{"compound": "Y3PdAl3Si2", "system": "(10-10) film, ~12 Å thick, indexed on the ordered crystal's axes, outermost Y replaced by Gd", "method": "PBEsol", "work function φ [eV]": 2.84}
{"compound": "monoclinic Pb4SnSSe4", "space_group": "C2/m", "method": "vdW-DF3-opt1", "remark": "doubtful: it includes the strain energy of another functional's geometry", "E_f [eV/atom]": -0.56}
{"compound": "Ti2TaCrN3", "space_group": "C2/m", "method": "PET-OMat-S (machine-learned potential)", "volume per atom [Å³/atom]": 10.6}
{"compound": "monoclinic In4Al3Sb7", "space_group": "Cm", "system": "neutral Al vacancy (V_Al) (site 3 of 3), pure-element reservoirs, 42-atom supercell", "method": "PBEsol", "remark": "doubtful", "E_f [eV]": 1.98}
{"compound": "Nb3C2", "space_group": "R-3c", "system": "(0001) surface, 7.5 Å film", "method": "PBEsol", "density of states N(E) averaged over approximately EF ± 0.2 eV [states/eV per atom]": 0.753}
{"compound": "hexagonal TiCrAlC", "space_group": "P-6m2", "system": "(11-20) facet, 7.3 Å thick layer", "method": "HSE06", "remark": "doubtful: it includes the strain energy of another functional's geometry", "surface formation energy [J m-2]": 1.68}
{"compound": "tetragonal Ir8Pt", "space_group": "I4/mmm", "method": "HSE06", "density of states N(E) averaged over approximately EF ± 0.4 eV [states/eV per atom]": 0.769}
{"compound": "hexagonal Fe6Ge2P", "space_group": "P-62m", "system": "(10-10) facet, 5.5 Å thick layer", "method": "PBEsol+DMFT", "highest long-lived on-site d-electron moment in the paramagnetic (PM) phase [Bohr magnetons]": 2.320, "max. instantaneous d moment [Bohr magnetons]": 2.597}
{"compound": "tetragonal Ca4In2O", "space_group": "I4_1/amd", "method": "HISS", "theoretical electronic band gap [eV]": 0.00}
{"compound": "TlSe-type InGaTe2", "space_group": "I4/mcm", "system": "Ni substituting for In, 1 in 8", "method": "PBEsol", "remark": "doubtful: the moment doesn't fit the electron count, so bands are partly filled on this k-mesh", "net spin magnetic moment per cell [Bohr magnetons]": 0.851, "highest spin moment of any atom [Bohr magnetons]": 0.649}
{"compound": "Fe2Ru3Co4Ni", "space_group": "Pm", "method": "TPSS", "total magnetic moment per atom [Bohr magnetons per atom]": 1.08}
{"compound": "tetragonal magnesium tantalate", "space_group": "P4_2/mnm", "system": "Re dopant on a Ta site (Re_Ta), 1 out of 8", "method": "r2SCAN", "remark": "doubtful", "substitution energy E_sub [eV]": 5.77}
{"compound": "orthorhombic MgCoAs", "space_group": "Pnma", "system": "(110) facet, 6.7 Å thick layer", "method": "r2SCAN", "remark": "doubtful", "work function φ [eV]": 4.03}
{"compound": "orthorhombic In4NP2As", "space_group": "Pmm2", "system": "Sb dopant on a N site (Sb_N), 1 out of 4", "method": "r2SCAN+D3(BJ)", "density of states N(E) averaged over approximately EF ± 0.4 eV [states/eV per atom]": 0.069}
{"compound": "CaZnAsCl", "system": "Te substituting for Cl in a sheet, 1 in 8", "method": "HSE06", "remark": "doubtful", "net spin magnetic moment per cell [Bohr magnetons]": 0.000, "highest spin moment of any atom [Bohr magnetons]": 0.000}
{"compound": "monoclinic MnPtS4", "space_group": "P2/m", "method": "rev-vdW-DF2", "remark": "doubtful: it relaxed to a cell whose proportions differ from the given one's by over 8%", "total magnetic moment per atom [Bohr magnetons per atom]": 0.47}